First-principles data

| Formula | Space group | Case | Method | Remark | Result |
|---|---|---|---|---|---|
| K2CaTiSe4 | P1 | - | DFT-r2SCAN | - | directionally averaged hole effective mass (harmonic mean) 0.710 m_e; energy relative to the P2/m ordering -20.65 meV per atom |
| monoclinic Y4SnBiS2 | P2/m | - | DFT-HSE06 | - | enthalpy of formation -1.54 eV atom⁻¹ |
| monoclinic ordered TaSe0.75S1.25 | Cm | Cm configuration, 50% heteroatomic pairs | TM | doubtful: it includes the strain energy of another functional's geometry | configurational energy relative to the ordered Cm structure containing 58% unlike pairs 1.206 meV per atom |
| A15 V3Ir | Pm-3n | +1.2% biaxial strain in the (110) plane | DFT-PBEsol | - | elastic strain energy 5.129 meV per atom; mean in-plane stress (negative in compression) 5.233 GPa |